{"compound": "gas-phase loss of an Cl atom from SbCl3(thf), giving SbCl2(thf)", "system": "thf: tetrahydrofuran", "method": "B2GP-PLYP-D3(BJ)//ωB97X-D3(BJ)", "remark": "not checked against measurements", "BDE(0 K) [eV]": 3.40}
{"compound": "diamond-cubic Ge", "space_group": "Fd-3m", "system": "In on Ge's site next to In on Ge's site, net spin 0 μB at charge 0 and 1 μB at charge -1", "method": "DD-r²SCAN", "remark": "the pair isn't bound at some charges; such values missed their lab check", "energy released on relaxing charge state 0 from the equilibrium geometry of charge state -1 to its own [eV]": 0.09, "Huang–Rhys factor in charge state 0, starting from the geometry of charge state -1": 6.9, "effective vibrational energy ħΩ of the charge 0 state along the 0/-1 configuration coordinate [meV]": 14, "energy released on relaxing charge state -1 from the equilibrium geometry of charge state 0 to its own [eV]": 0.12, "Huang–Rhys factor in charge state -1, starting from the geometry of charge state 0": 7.4, "effective vibrational energy ħΩ of the charge -1 state along the 0/-1 configuration coordinate [meV]": 17}
{"compound": "glassy LaAlO3", "system": "reaction La-O + H2 → La-H + H-O of one molecule with one La-O bond, at one 2.79 Å bond picked for a low transition state, with the attacked La bonded to 6 O, and the leaving O to 4 La at angles of 87°, 127° and 130° to the bond", "method": "r²SCAN+rVV10", "remark": "a learned potential made the glass; other bonds change too; the attacked bond doesn't fully break", "ZPE correction to ΔE_rxn (relative to the separated gas molecule and glass) [eV]": 0.23}
{"compound": "zinc-blende GaAs", "space_group": "F-43m", "system": "Se on As's site next to a vacancy of Ga, charge -1, spin 1/2, about Cs symmetry, nucleus: As with 4 Ga at 2.45 to 2.49 Å, 4.17 Å from the atom with the most spin, mean of 2 alike", "method": "PBEsol on HSE06 geometries", "remark": "probably depends on the cell's size; the isotropic part lacks core polarization; in a test radical the isotropic part was over 25% off the all-electron value", "isotropic hyperfine coupling to arsenic-75 [MHz]": 15.1, "⁷⁵As dipolar hyperfine coupling A_dip (A∥ = A_iso + 2A_dip) [MHz]": 14.8}